formula, space group, method, result
KCuVF7, "C2/c, no. 15", r2SCAN+U, theoretical least direct gap 1.13 eV
(C6H16O3N2)Cl2·H2O, "P1, no. 1", DFT-HSE06, theoretical least direct gap 6.53 eV
BaIn2ZrSe6, "Pnma, no. 62", DFT-r2SCAN, theoretical least direct gap 1.22 eV
rubidium acetylide, "P-62m, no. 189", DFT-r2SCAN, theoretical least direct gap 3.79 eV
Sc4C3, I-43d, DFT-HSE06, theoretical least direct gap 1.01 eV
Y2Pd2O7, "Fd-3m, no. 227", DFT-HSE06, theoretical least direct gap 2.97 eV; theoretical band gap with spin-orbit coupling 2.65 eV
AuInHfO5, "P212121, no. 19", DFT-r2SCAN, theoretical least direct gap 2.54 eV
strontium iodide, "Pnnm, no. 58", DFT-r2SCAN, theoretical least direct gap 4.42 eV
PbGeF6, "R-3, no. 148", DFT-HSE06, theoretical least direct gap 6.95 eV
MgZr2SnO6, R-3, r2SCAN+rVV10, theoretical least direct gap 3.54 eV
PbCu6O8, "Fm-3m, no. 225", r2SCAN+U, theoretical least direct gap 0.95 eV
MnSe2, Pnnm, DFT-HSE06, theoretical least direct gap 0.66 eV
YGe3N5, "Pna21, no. 33", DFT-r2SCAN, theoretical least direct gap 2.69 eV
SiTeSe, "C2/c, no. 15", r2SCAN+rVV10, theoretical least direct gap 1.88 eV
Fe2ZrO4, I-4, DFT-HSE06, theoretical least direct gap 2.19 eV
NaAgCuAuS2, "Fddd, no. 70", DFT-r2SCAN, theoretical least direct gap 1.40 eV